HfGeO4 in P-4m2 by GGA-PBE (remark: doubtful) => orientationally averaged effective hole mass (harmonic average) 1.682 m0
ordered In0.5Ga0.5N in P-4m2, tetragonal by GGA-PBEsol (remark: doubtful: the gap is so narrow that the bands may be inverted) => orientationally averaged effective hole mass (harmonic average) 0.109 m0
ordered ZnSe0.5Te0.5 in P3m1, trigonal by GGA-PBE => orientationally averaged effective hole mass (harmonic average) 0.196 m0
MgTe in Fm-3m by PW91 (remark: doubtful: the gap is so narrow that the bands may be inverted) => orientationally averaged effective hole mass (harmonic average) 0.450 m0